Mo-site-doped 2H-MoS2 (P63/mmc) with an atomic ratio Ru/(Mo + Ru) of 4.17% (7.7×10²⁰ cm⁻³), bulk layered, fixed cell of the undoped crystal (r2SCAN+rVV10), periodic neutral dopants, C2v site, SOC excluded; LAK on r²SCAN+rVV10 geometries (remark: not checked against measurements; another form is close in energy, and other methods may prefer it); K electron valley energy relative to the conduction band bottom in the undoped host: 0.040 eV; Δ energy of the K conduction valley above the CBM, doped vs. undoped: -0.022 eV
Mo-site-doped 2H-MoTe2 (P63/mmc) with an atomic ratio W/(Mo + W) of 4.17% (5.4×10²⁰ cm⁻³), periodically doped bulk layered solid, neutral dopants, cell held at the pristine r2SCAN+rVV10 size and shape, no spin-orbit interaction; r²SCAN on r²SCAN+rVV10 geometries (remark: not checked against measurements); K electron valley energy relative to the conduction band bottom in the undoped host: 0.139 eV; Δ energy of the K conduction valley above the CBM, doped vs. undoped: 0.000 eV; valence-band maximum minus the K valence-valley energy, undoped host: 0.071 eV; change on doping in the depth of the valence valley at K below the valence band edge: -0.005 eV